Calculated properties

compound; space group; functional; vacuum work function [eV]
(0001) Y5Ge3C surface; P63/mcm; DFT (PBEsol); 2.62